| compound | space group | system | experiment | functional | calculated band gap [eV] |
|---|---|---|---|---|---|
| N2SI2 | P21/c | sheet, 2 layers | - | r2SCAN+D3(BJ) | 1.89 |
| trigonal LaYCu$_2$Si$_2$ (lanthanum yttrium copper silicide) | P$\bar{3}$m1 | (11$\bar{2}$0) surface plane, 8.3 Å film | - | DFT-HSE06 | 0.00 |
| (110) cubic Zr-Pt-Pd-In compound ZrPtPdIn surface | F$\bar{4}$3m | 4.6 Å film | - | DFT-HSE06 | 0.00 |
| ZrTiSi4 | Pmma | (100) surface, 5.4 Å film | - | DFT-r2SCAN | 0.00 |
| Zr-Ir-Pd-Al compound Zr$_3$Ir$_2$PdAl$_3$ | - | thin (10$\bar{1}$0)-oriented layer, about 12 Å thick (on the ordered crystal's own axes) | - | optPBE-vdW | 0.00 |
| rhombohedral AuInO$_2$ (gold indium oxide) | R$\bar{3}$m | - | - | DFT-HSE06 | 1.08 |
| tetragonal MoGaO$_4$ (molybdenum gallium oxide) | I4$_1$md | - | - | HSE03 | 1.76 |
| (100) orthorhombic Ag-Cu compound AgCu$_6$ surface | Immm | 3.9 Å film | - | HISS | 0.00 |
| orthorhombic Zr$_2$O (zirconium oxide) | Pnnm | (110) surface plane, 11.4 Å film | - | HSEsol | 0.00 |
| (10$\bar{1}$1) AlB2-type ThSi$_2$ surface | - | 10.7 Å film | bulk ThSi2 (β, P6/mmm): band gap 0 eV (a metal, no gap) | DFT-r2SCAN | 0.00 |
| (110) tetragonal Hf-Ru-Zn compound Hf$_4$RuZn$_3$ surface | P4/mmm | 11.5 Å film | - | HSEsol | 0.00 |
| (100) tetragonal Nb-Au compound Nb$_8$Au surface | I4/mmm | 9.7 Å film | - | DFT-HSE06 | 0.00 |